* WSF4 (space group Pca21): r2SCAN r2SCAN-calculated gap in the absence of spin-orbit effects 3.28 eV
* tetragonal Al5PdNiZr (space group I4mm, no. 107): r2SCAN (remark: metallic, and in good metals electrons carry most of the heat) Pugh's ratio B/G 1.49, P-wave velocity VP 6.77 km s⁻¹, sound velocity vT (shear mode) 4.03 km s⁻¹, average sound velocity 4.46 km s⁻¹, θD 537 K, lower limit of lattice thermal conductivity 1.3 W m-1 K-1
* monoclinic SnTe2 (space group P21/m, no. 11): r²SCAN+rVV10 worst-axis resistivity scaling figure of merit ρ0 × λ 326 ×10⁻¹⁶ Ω m²
* cubic Cu2O3 (space group Ia-3, no. 206): r2SCAN number of electrons in occupied 3d states per Cu atom 9.0, mean energy of the filled copper 3d states measured from the Fermi level -3.24 eV, number of electrons in occupied 2p states per O atom 4.9, mean energy of the filled oxygen 2p states measured from the Fermi level -3.88 eV